Simulation summary

Crystal; Symmetry; Method; Formation energy from the elements [eV atom⁻¹]
CeCaLi2S4; P2/m; r2SCAN; -1.92
EuMnBi2; I4/mmm; r²SCAN+rVV10; -0.59
Cr3V3B4; Amm2; r2SCAN; -0.55
Cs2Ag2PbBr6; C2/m; r²SCAN+rVV10; -1.16
Au2Ag3Br8; P-1; r²SCAN+rVV10; -0.28
InZnCa4; C2/c; r2SCAN; -0.28
C14H24N6Rb2; P-1; r²SCAN+rVV10; -0.14
AgMg2La; Cmcm; r2SCAN; -0.24
GaFeTeO6; P-31c; r²SCAN+U; -1.57
SbNS2F6; C2/m; r²SCAN+rVV10; -1.66
RuTeSe; Fdd2; r2SCAN; -0.39
OsBr5; P-1; r²SCAN+rVV10; -0.21
Pu2BaCs2O7; I4/mmm; r2SCAN; -2.84
AcTeF; P-6m2; r²SCAN+rVV10; -3.17
ZrRh4Zn3; P4/mmm; r2SCAN; -0.68
Al2RbCsI8; R-3; r²SCAN+rVV10; -1.14
Bi3AcS6; P21/m; r²SCAN+rVV10; -0.99
metatelluric acid (H2TeO4); Pc; r²SCAN+rVV10; -1.04
Ba21Ge2O5; Fd-3m; r2SCAN; -1.10
SnMg2Y3; P-3m1; r2SCAN; -0.38
Th2N3H; P3m1; r2SCAN; -1.50
IrPtMg2O8; Cmmm; r2SCAN; -1.33
SnNi6S2; I4mm; r2SCAN; -0.26
Hg2KRb3F9; P-3m1; r2SCAN; -2.27
Sn4AuPd; P4/mmm; r2SCAN; -0.18
ZrHf; P-6m2; r2SCAN; 0.01
Zn3AuCa3; C2/m; r2SCAN; -0.42
IrMgBi2O6; P21/c; r2SCAN; -1.47
PbTe3; Im-3m; r²SCAN+rVV10; -0.17
Ga2Ni2ScLa; P-3m1; r2SCAN; -0.63
VTi3Se8; R-3m; r²SCAN+rVV10; -1.17
MoFr2Cl6; Fm-3m; r²SCAN+U+rVV10; -1.72